DFT results

| Compound | Case | Method | Remark | Result |
|---|---|---|---|---|
| interstitial oxygen close to the interface of m-HfO$_2$(001) with amorphous SiO$_2$ | 5.4 Å into the amorphous SiO2 from interface 2, bonded to 2 Si at charge 0, bonded to 2 Si at charge -2, Fermi level at the VBM of monoclinic HfO2, against O2 molecules | r2SCAN | one site in one model; the defect moves or rebonds away from this site; not converged with the cell's size; not checked against measurements | formation energy (q = -2) 4.58 eV |
| Ir(cod)Cp adsorbed on Ir(211) precovered with 7.7 NH per nm² | 1.82 nm² cell, cod: 1,5-cyclooctadiene | r²SCAN+rVV10//rev-vdW-DF2 | the same calculation in rev-vdW-DF2 missed its lab check on clean surfaces | formation energy (against Ir(cod)Cp(g)) -1.71 eV; adsorption energy penalty vs. the clean surface (positive = weaker binding) 2.88 eV |